Compound, Symmetry, Case, Theory, Remark, Result
TaTi₃Co₁₂, "Immm, no. 71", at p = 3 GPa, EAM (force field), doubtful: it relaxed to a cell whose proportions differ from the given one's by over 8%, atomic volume 12.4 Å3/atom
HfFe2In, P4/mmm, -, r2SCAN meta-GGA, -, net magnetic moment μ 1.04 Bohr magnetons per atom
Ni₇Cu₂, "P6̄2m, no. 189", -, MACE-MPA-0 (machine-learned potential), -, formation energy 0.07 eV per atom
Ga7AlTe3Se5, P3m1, at 4 GPa, PBEsol+D3(BJ), -, calculated band gap 0.31 eV